First-principles data

Task: estimate the r2SCAN+rVV10 result for La4SnGeTe2 (P2/m).
Answer: partial DOS of Te 5s states at E<sub>F</sub> per eV and Te atom 0.00 and partial DOS of Te 5p states at E<sub>F</sub> per eV and Te atom 0.039

Task: estimate the r2SCAN meta-GGA result for Ti<sub>2</sub>Ru<sub>3</sub>Si (Cmmm, orthorhombic).
Answer: partial DOS of Ti 3d states at E<sub>F</sub> per eV and Ti atom 0.25, partial DOS of Ru 4d states at E<sub>F</sub> per eV and Ru atom 0.054 and partial DOS of Si 3p states at E<sub>F</sub> per eV and Si atom 0.018

Q: What does r2SCAN+rVV10 give for La<sub>6</sub>Sn<sub>2</sub>Te<sub>3</sub>Se (C2/m, monoclinic)?
A: The partial DOS of Se 4p states at E<sub>F</sub> per eV and Se atom is 0.037.

Task: estimate the r2SCAN meta-GGA result for Nb<sub>3</sub>AuZn (P2<sub>1</sub>3, cubic).
Answer: partial DOS of Nb 4d states at E<sub>F</sub> per eV and Nb atom 0.96, partial DOS of Au 5d states at E<sub>F</sub> per eV and Au atom 0.14 and partial DOS of Zn 3d states at E<sub>F</sub> per eV and Zn atom 0.020